First-principles data

RPBE on rescaled r²SCAN geometries gives one oxygen atom introduced into the amorphous Mo2C structure (in one cell, at the highest saddle of the easiest endless path, with nearby atoms Mo 2.01, Mo 2.09, Mo 2.11, Mo 2.25, C 2.29, Mo 2.48 Å away, without zero-point energy) (remark: not checked against measurements; for H in metallic glasses such barriers are mostly above the measured ones; a learned potential made the glass) an overall activation barrier per atom for permeation from triplet O2 in the gas phase of 0.13 eV and an Ea for diffusion of 2.06 eV.
DFT-r2SCAN predicts that an extra H atom in amorphous Ni50Zr50 (in one cell, at the highest saddle of the easiest endless path, with nearby atoms Ni 1.65, Zr 2.06, Zr 2.08, Zr 2.14 Å away, without zero-point energy) (remark: this method missed its lab check on diffusion barriers; for H in metallic glasses such barriers are mostly above the measured ones; a learned potential made the glass) has an activation energy Qp for permeation from gaseous H2 on a per-atom basis of -0.23 eV.
RPBE on rescaled r²SCAN geometries gives one fluorine atom introduced into the amorphous TiN structure (in one cell, at the highest saddle of the easiest endless path, with nearby atoms Ti 1.94, Ti 2.05, N 2.16, Ti 2.25 Å away, without zero-point energy) (remark: not checked against measurements; a cell of the glass isn't fully settled; for H in metallic glasses such barriers are mostly above the measured ones; a learned potential made the glass) an activation energy Qp for permeation from gaseous F2 on a per-atom basis of -0.73 eV.
DFT-r2SCAN predicts that one nitrogen atom introduced into the amorphous Ta2N structure (no ZPVE, mean of per-cell values) (remark: not checked against measurements; exchange with the host's own atoms wasn't searched, and may be easier; for H in metallic glasses such barriers are mostly above the measured ones; a learned potential made the glass) has an activation energy Qp for permeation from gaseous N2 on a per-atom basis of -0.29 eV and an Ea for diffusion of 2.16 eV.
RPBE on rescaled r²SCAN geometries gives one fluorine atom introduced into the amorphous Ta2N structure (in one cell, at the highest saddle of the easiest endless path, with nearby atoms Ta 2.08, Ta 2.10, Ta 2.12, N 2.38, Ta 2.54 Å away, without zero-point energy) (remark: not checked against measurements; for H in metallic glasses such barriers are mostly above the measured ones; a learned potential made the glass) an activation energy Qp for permeation from gaseous F2 on a per-atom basis of -0.55 eV.
RPBE on rescaled r²SCAN geometries gives one fluorine atom introduced into the amorphous MoN structure (in one cell, at the highest saddle of the easiest endless path, with nearby atoms Mo 2.11, Mo 2.17, Mo 2.23, N 2.25 Å away, without zero-point energy) (remark: not checked against measurements; for H in metallic glasses such barriers are mostly above the measured ones; a learned potential made the glass) an activation energy Qp for permeation from gaseous F2 on a per-atom basis of -0.26 eV and an Ea for diffusion of 2.53 eV.
PBEsol on rescaled r²SCAN geometries predicts that one oxygen atom introduced into the amorphous TaC structure (no ZPVE, mean of per-cell values) (remark: not checked against measurements; for H in metallic glasses such barriers are mostly above the measured ones; a learned potential made the glass) has an overall activation barrier per atom for permeation from triplet O2 in the gas phase of -0.37 eV.
DFT-r2SCAN predicts that one hydrogen atom introduced into the amorphous Ti42Si8N50 structure (in one cell, at the highest saddle of the easiest endless path, with nearby atoms N 1.51, Ti 1.88, Si 1.94 Å away, without zero-point energy) (remark: not checked against measurements; for H in metallic glasses such barriers are mostly above the measured ones; a learned potential made the glass) has an activation energy Qp for permeation from gaseous H2 on a per-atom basis of 0.95 eV.
PBEsol on rescaled r²SCAN geometries predicts that one carbon atom introduced into the amorphous W2N structure (in one simulation cell, at the highest saddle point of the most favorable long-range diffusion path, 1.92, 1.99 and 2.01 Å from neighboring W atoms, excluding zero-point energy) (remark: not checked against measurements; for H in metallic glasses such barriers are mostly above the measured ones; a learned potential made the glass) has an activation energy of permeation (per atom, from diamond) of 1.87 eV.
DFT-r2SCAN predicts that an extra N atom in amorphous TiSi (mean over cells, without zero-point energy) (remark: not checked against measurements; for H in metallic glasses such barriers are mostly above the measured ones; a learned potential made the glass) has an activation energy Qp for permeation from gaseous N2 on a per-atom basis of 0.12 eV.
PBEsol on rescaled r²SCAN geometries predicts that one oxygen atom introduced into the amorphous Ta2N structure (no ZPVE, mean of per-cell values) (remark: not checked against measurements; for H in metallic glasses such barriers are mostly above the measured ones; a learned potential made the glass) has an overall activation barrier per atom for permeation from triplet O2 in the gas phase of -2.09 eV.
DFT-r2SCAN predicts that an extra H atom in amorphous Mo2C (mean over cells, without zero-point energy) (remark: not checked against measurements; for H in metallic glasses such barriers are mostly above the measured ones; a learned potential made the glass) has an activation energy Qp for permeation from gaseous H2 on a per-atom basis of 0.64 eV and an Ea for diffusion of 0.79 eV.
DFT-r2SCAN gives one oxygen atom introduced into the amorphous Ta50N32O18 structure (in one simulation cell, at the highest saddle point of the most favorable long-range diffusion path, 1.99, 2.02 and 2.08 Å from neighboring Ta atoms, excluding zero-point energy) (remark: not checked against measurements; exchange with the host's own atoms wasn't searched, and may be easier; for H in metallic glasses such barriers are mostly above the measured ones; a learned potential made the glass) an overall activation barrier per atom for permeation from triplet O2 in the gas phase of -1.45 eV and an Ea for diffusion of 2.96 eV.
DFT-r2SCAN gives one nitrogen atom introduced into the amorphous Ta4N5 structure (in one cell, at the highest saddle of the easiest endless path, with nearby atoms N 1.39, Ta 2.03, Ta 2.07, Ta 2.41 Å away, without zero-point energy) (remark: not checked against measurements; an unconverged hop may be higher; exchange with the host's own atoms wasn't searched, and may be easier; for H in metallic glasses such barriers are mostly above the measured ones; a learned potential made the glass) an activation energy Qp for permeation from gaseous N2 on a per-atom basis of 1.80 eV and an Ea for diffusion of 3.68 eV.
DFT-r2SCAN predicts that one oxygen atom introduced into the amorphous Ta50C25N25 structure (in one simulation cell, at the highest saddle point of the most favorable long-range diffusion path, 2.04, 2.08 and 2.09 Å from neighboring Ta atoms, excluding zero-point energy) (remark: not checked against measurements; for H in metallic glasses such barriers are mostly above the measured ones; a learned potential made the glass) has an overall activation barrier per atom for permeation from triplet O2 in the gas phase of -1.53 eV and an Ea for diffusion of 2.36 eV.
PBEsol on rescaled r²SCAN geometries predicts that one chlorine atom introduced into the amorphous Ti37Al27C36 structure (in one cell, at the highest saddle of the easiest endless path, with nearby atoms Al 2.35, Al 2.44, Ti 2.46, Ti 2.47, Ti 2.86 Å away, without zero-point energy) (remark: not checked against measurements; for H in metallic glasses such barriers are mostly above the measured ones; a learned potential made the glass) has an activation energy Qp for permeation from gaseous Cl2 on a per-atom basis of 1.49 eV.